Simulation summary

fluorinated monoclinic HfO2(001), with 7.6 bridging F per nm², N atom (bonded to H and 2 C, and to Hf of the surface; donating an H bond to O) of intact adsorbed HNMe2, coverage 0.95 per nm²; r²SCAN+rVV10 (remark: one of several forms of this termination; the surface is metastable, as it has a lower form); nitrogen–hydrogen bond length 1.02 angstrom; minimum N–C bond length 1.47 angstrom; largest bonded N–C distance 1.48 angstrom; r(N_ads–Hf_surf) 2.35 angstrom; H···O distance as donor D in D–H···O 2.12 angstrom; vertical offset Δz from the highest non-H atom of the pre-adsorption surface 1.1 angstrom
amorphous indium zinc oxide with an atomic In:Zn ratio of 2:1, In atom (neighbours O at 2.10, 2.12, 2.15, 2.29 and 2.58 Å; H at 1.99 Å; nearest metal In at 3.25 Å; 1.99 Å from the defect) at interstitial H (charge -1; as H on metal; nearest metals In at 2.0 Å, In at 2.1 Å, In at 2.8 Å, In at 3.0 Å and Zn at 3.0 Å); HSE06 ΔSCF on r²SCAN geometries (remark: not checked against measurements; a learned potential made the glass; usually not the lowest form at this charge; includes a lasting rearrangement of the glass; without the cell's charged background, about 0.2 eV higher per unit of positive charge); indium 3d core-level binding energy minus its mean value in the film without defects -0.05 eV
bare AlN(10-10), surface N atom (bonded to 2 Al, and to Ti of the adsorbate; 0.3 Å above the adsorbate-free surface's top heavy atom) beside the adsorbed product of the step TiCl4 → TiCl3* + Cl*, coverage 1.08 per nm²; PBEsol ΔSCF on r²SCAN+rVV10 geometries (remark: its lab check passed, but had no case like this; the product may have lower forms); binding energy Eb of the nitrogen 1s level with respect to the vacuum level of the surface without adsorbates (calibrated to one measured line) 401.66 eV; N 1s core-level shift with respect to the substrate line 0.30 eV
ZnO, Ag atom occupying a Zn lattice site paired with a vacancy on the Zn sublattice, -2 charge state, S = 1/2, symmetry close to Cs; r²SCAN on HSE06 geometries; combined contribution of all silver atoms to the net spin magnetisation 0.39 electrons; combined contribution of all oxygen atoms to the net spin magnetisation 0.56 electrons; combined contribution of all zinc atoms to the net spin magnetisation 0.04 electrons
Al on Si's site near the interface of SiO2 on the polar faces of 4H-SiC, 1.4 Å into the 4H-SiC from interface 2, the C face, (000-1), of 4H-SiC against SiO2, at a site bonded to 4 C; TASK (remark: one site in one model; includes a wider rearrangement of the stack; the same calculation in HSE06 missed its lab check); effective correlation energy U for defect charge q = 0 2.06 eV
one Br atom on free-standing graphene with a single C vacancy whose 3 rim atoms are replaced by N; rev-vdW-DF2 on r²SCAN+rVV10 geometries (remark: r2SCAN+rVV10 missed the one such barrier measured; bonds of the sheet break open; the atom probably desorbs more easily than it passes; partly strain, at r2SCAN+rVV10's lattice constant); activation barrier for migration from the landing site through the 2D layer 6.06 eV; penetration barrier with respect to the deepest adsorption minimum 6.06 eV
short-circuited Pt(111)/Hf0.5Zr0.5O2(111)/Pt(111) capacitor with the film in the ferroelectric Pca2_1 phase, 6 cation planes thick, ordered alloy, fcc Pt strained to fit the film, abrupt single-domain model, polarization counted from cubic fluorite, with La in place of all the outermost cations and 1/2 O removed for each outermost cation at its top interface, polarized toward the top interface; r²SCAN+rVV10 (remark: not checked against measurements; an electrode reconstructed); out-of-plane internal field E_int in the film (positive if parallel to the polarization) 3.6 MV/cm
the aqueous cleavage of the Si-Si bond of SiF-Si at a corner of a ten-atom cage cut from silicon and capped with H, as on a (111) face (a cluster model of silicon) by acid hydrolysis with H3O⁺, 3 further explicit waters, etchant at 1 mol/L, a second alternative to the lowest path found, associative path; ωB97M-V/C-PCM//B3LYP-D4 (remark: this method missed its lab check; a structure keeps a stray imaginary mode; probably too high, as the hydronium must stay beside the bond); Gibbs energy of activation at 25 °C taken as the largest increase from the reactants or any preceding minimum 184.6 kJ mol⁻¹
Rh(C2H4)2(acac) adsorbate on Rh(111) in the presence of 5.7 pre-adsorbed NH per nm², 1.57 nm² cell, acac: acetylacetonate; rev-vdW-DF2; adsorbate net charge from Bader charge analysis -0.01 e; adsorption-induced work function change 0.06 eV; ω_max of the adsorbate (harmonic) 3109 cm-1
amorphous indium gallium oxide with an atomic In:Ga ratio of 1:2, O atom (bonded to 3 Ga at 1.87 to 1.92 Å), quenched, defect-free, sample ID 4; r2SCAN meta-GGA (remark: such values missed their lab check; a learned potential made the glass); ¹⁷O quadrupole coupling C_Q (eQV_zz/h) 5.42 MHz; quadrupolar asymmetry parameter ηQ 0.36
initial complex formed between SiBr2(NH2)2 and NH3 in the gas phase before protolytic cleavage to SiBr(NH2)3 and HBr, 2S+1 = 1; ωB97M-V//ωB97X-D3(BJ) (remark: not checked against measurements); relative enthalpy at 298 K (vs. separated reactants) -25.2 kJ mol⁻¹
isolated Ti adatom at a close-packed step edge of W(110); transition-state theory on RPBE with r²SCAN+rVV10's prefactor (remark: the same calculation in r2SCAN+rVV10 missed its lab check on barriers); terrace hopping rate per path at 25 °C 16000 s⁻¹; terrace hopping rate per path at 100 °C 760000 s⁻¹; terrace hopping rate per path at 250 °C 6e+07 s⁻¹; terrace hopping rate per path at 400 °C 6.8e+08 s⁻¹
amorphous gallium zinc oxide with an atomic Ga:Zn ratio of 1:1, O atom (bonded to 3 Ga; 2.94 Å from the defect) at interstitial H (charge -1; as a hydroxyl; nearest metals Zn at 2.2 Å, Zn at 2.4 Å, Ga at 2.5 Å, Ga at 3.0 Å and Ga at 3.0 Å); LAK on r²SCAN geometries (remark: such values missed their lab check; a learned potential made the glass; metals trap two of the electrons; includes a lasting rearrangement of the glass); ¹⁷O quadrupole coupling C_Q (eQV_zz/h) 5.95 MHz
Si(110) with a single hydrogen atom chemisorbed on each first-layer silicon atom, etch step (*Si)Si(OH)3 + H2O(g) → *SiH + Si(OH)4(g) (H2O breaking the last Si-Si back bond; once the site has reacted with 2 H2O), cell area 1.25 nm²; HSE06-D3(BJ)//r²SCAN+rVV10 (remark: not checked against measurements; may include the relief of strain in an etched pit); energy of the separated products relative to the separated reactants -2.23 eV; final-state energy relative to the separated reactants (products still adsorbed) -2.66 eV; E_des of the gaseous product 0.43 eV
CH3CH2OH* → CH2CH2OH* + H* on Ru(0001) with 1.3 2,3-dimethylbutadiene molecules per nm² preadsorbed, 1.59 nm² cell, dmbd: 2,3-dimethylbutadiene; r²SCAN+rVV10//rev-vdW-DF2 (remark: the same calculation in rev-vdW-DF2 missed its lab check on clean surfaces' barriers); transition-state energy relative to the adsorbed reactant 0.67 eV; reverse activation barrier from the separately adsorbed products 0.82 eV
OH-terminated α-cristobalite SiO2(101) with 4.9 OH nm⁻² as single silanols, reaction O-InMe2* + H2O2 → O-InMe(OMe)* + H2O (oxidant's insertion; following O-H* + InMe3 → O-InMe2* + CH4; the grafted In is bonded to one O and one OH of the surface), cell area 1.63 nm²; rev-vdW-DF2//r²SCAN+rVV10 (remark: not checked against measurements; a higher saddle may lie on the way; other bonds change too); Ea (from the adsorbed state) 0.88 eV; transition-state energy relative to the separated reactants 0.09 eV; backward barrier from an intermediate 4.20 eV